According to PBEsol, the band of the antisymmetric C-H stretch of CH3 bonded to Ga and Mo (one mode per cell) at the reacting site after the step GaMe3 → GaMe2* + Me* on bare Mo(110) (1.1 nm² cell) (remark: not checked against measurements; the product may have lower forms) has an IR band intensity per simulation cell (electric field along the surface normal) of 0.1 km/mol.

According to rev-vdW-DF2, the band of the O-H stretch of OH bonded to Si (one mode per cell) at the reacting site before the step (O)2Hf(NEtMe)2* + H2O → (O)2Hf(NEtMe)(OH)* + HNEtMe (earlier: Hf(NEtMe)4 binds at O-H and loses NEtMe as HNEtMe, then the grafted group loses NEtMe as HNEtMe to another O-H) on amorphous SiO2 slab bearing 4.1 OH per square nanometer of surface (simulation cell of 1.5 nm²) (remark: not checked against measurements; one small patch, and a learned potential made the glass) has an IR band intensity per simulation cell (electric field along the surface normal) of 29 km/mol.

According to rev-vdW-DF2, the band of the rock of CH3 bonded to C (mixed with the skeletal bend at N bonded to two C and Ru; the 5th highest in wavenumber of 5 such; one mode per cell) at the reacting site after the step SiH3(NiPr2) → SiH3* + NiPr2* on bare Ru(0001) (1.0 nm² cell) (remark: not checked against measurements; the product may have lower forms) has an IR band intensity per simulation cell (electric field along the surface normal) of 0.0 km/mol.

At the rev-vdW-DF2 level, the band of the bend of GeH bonded to three Si (2 modes per cell) at the reacting site after the step Si-H* + MoO2Cl2 → Si-MoO2Cl* + HCl on Si0.5Ge0.5(100)-(2×1) with the single dangling bond of every dimer atom passivated by H (simulation cell of 1.2 nm²) (remark: not checked against measurements; one random arrangement of the alloy; the product may have lower forms) shows an IR band intensity per simulation cell (electric field along the surface normal) of 0.1 km/mol.

According to r2SCAN+rVV10, the band of the symmetric N-H stretch of NH2 bonded to Si (2 modes per cell) at the reacting site before the step N-H* + HfCl4 → N-HfCl3* + HCl on Si3N4 (amorphous, surface NH2: 4.3 nm⁻², surface NH: 4.3 nm⁻²) (simulation cell of 1.2 nm²) (remark: not checked against measurements; one small patch, and a learned potential made the glass) has an IR band intensity per simulation cell (electric field along the surface normal) of 4.8 km/mol.

At the PBEsol level, the band of the wag of AsH2 bonded to Si (mixed with the antisymmetric Si-C stretch of CH bonded to three Si; skeletal bend at CH bonded to three Si; one mode per cell) at the reacting site after the step AsH3(g) → AsH2* + H* (at the two atoms of one dimer (bare Si and bare C)) on clean Si(001)-(2×1) surface (simulation cell of 2.4 nm²) (remark: not checked against measurements; the product may have lower forms; less sure, as it couples to atoms that were held) shows an IR band intensity per simulation cell (electric field along the surface normal) of 1.0 km/mol.

According to PBEsol, the band of the antisymmetric Si-C stretch of CH3 bonded to Si (mixed with the rock of CH3 bonded to Si; the higher in wavenumber of 2 such; 2 modes per cell) at the reacting site after the step SiMe3(NMe2) → SiMe3* + NMe2* on bare GaN(10-10) (1.0 nm² cell) (remark: not checked against measurements; the product may have lower forms) has an IR band intensity per simulation cell (electric field along the surface normal) of 0.1 km/mol.

According to PBEsol, the band of the antisymmetric deformation of CH3 bonded to two Rh (the lower in wavenumber of 2 such; one mode per cell) at the reacting site after the step OMe* → O* + CH3* (earlier: OMe is adsorbed alone) on clean (111) surface of rhodium (simulation cell of 1.0 nm²) (remark: not checked against measurements; the product may have lower forms) has an IR band intensity per simulation cell (electric field along the surface normal) of 0.0 km/mol.

According to PBEsol, the band of the Hf-O stretch of OH bonded to two Hf (mixed with the bend of OH bonded to two Hf; the higher in wavenumber of 2 such; one mode per cell) at the reacting site before the step O-H* + O-HfCl3* → (O)2HfCl2* + HCl (earlier: HfCl4 binds at O-H and loses Cl as HCl) on hydroxylated m-HfO2(-111) surface (OH coverage: 2.3 nm⁻² terminal, 2.3 nm⁻² bridging) (simulation cell of 1.3 nm²) (remark: not checked against measurements; less sure, as it couples to atoms that were held) has an IR band intensity per simulation cell (electric field along the surface normal) of 0.4 km/mol.

At the PBEsol level, the band of the rock of CH3 bonded to C (mixed with the bend of CH bonded to two C and Ru; 2 modes per cell) at the reacting site after the step Ru(EtCp)2 → C14H17Ru* + H* (Ru(EtCp)2 dissociates at a C-H bond of an ethyl's CH3) on bare Ir(111) (1.0 nm² cell) (remark: not checked against measurements; the product may have lower forms) shows an IR band intensity per simulation cell (electric field along the surface normal) of 0.1 km/mol.

According to rev-vdW-DF2, the band of the antisymmetric C-H stretch of CH3 bonded to N (the highest in wavenumber of 3 such; one mode per cell) at the reacting site after the step Hf(NMe2)4 → Hf(NMe2)3* + NMe2* on bare AlN(10-10) surface with no adsorbates (simulation cell of 0.9 nm²) (remark: not checked against measurements; the product may have lower forms) has an IR band intensity per simulation cell (electric field along the surface normal) of 0.0 km/mol.

According to PBEsol, the band of the bend of OH bonded to two La (mixed with the bend of OH bonded to three La; one mode per cell) at the reacting site after the step O-H* + MoO2Cl2 → O-MoO2Cl* + HCl on hydroxyl-terminated hexagonal La2O3(0001) with a surface OH density of 10.0 nm⁻² (simulation cell of 1.2 nm²) (remark: not checked against measurements; one of several forms of this termination; the product may have lower forms; less sure, as it couples to atoms that were held) has an IR band intensity per simulation cell (electric field along the surface normal) of 0.1 km/mol.

At the rev-vdW-DF2 level, the band of the O-H stretch of weakly hydrogen-bonded OH bonded to Ga (one mode per cell) at the reacting site before the step O-H* + HfCl4 → O-HfCl3* + HCl on amorphous InGaZnO4 slab bearing 6.9 OH per square nanometer of surface (simulation cell of 1.2 nm²) (remark: not checked against measurements; one small patch, and a learned potential made the glass) shows an IR band intensity per simulation cell (electric field along the surface normal) of 5.8 km/mol.

At the r2SCAN+rVV10 level, the band of the O-H stretch of weakly hydrogen-bonded OH bonded to two Al (the higher in wavenumber of 2 such; one mode per cell) at the reacting site before the step O-SiMe3* + ZnEt2 → O-ZnEt* + SiMe3Et (earlier: SiMe3(NMe2) binds at O-H and loses NMe2 as HNMe2) on α-Al2O3(0001) (hydroxylated, bridging OH: 15.3 nm⁻²) (simulation cell of 1.4 nm²) (remark: not checked against measurements) shows an IR band intensity per simulation cell (electric field along the surface normal) of 57 km/mol.

At the PBEsol level, the band of the Mo-O stretch of O bonded to Mo (one mode per cell) at the reacting site after the step MoO2Cl* → MoO2* + Cl* (earlier: MoO2Cl2 dissociates at its bond to Cl) on bare anatase TiO2(101) (simulation cell of 1.2 nm²) (remark: not checked against measurements; the product may have lower forms) shows an IR band intensity per simulation cell (electric field along the surface normal) of 68 km/mol.